Computed values

orthorhombic Nb5Ni (Cmmm), [001] axis strained uniaxially by -2%
functional: DFT-r2SCAN
cell parameter a: 4.598 Å
unit-cell parameter b: 13.42 Å
c: 3.233 Å
mass per unit volume: 8.712 g cm⁻³
mean nearest-neighbour (NN) spacing: 2.717 Å
d_min(Nb–first shell): 2.713 Å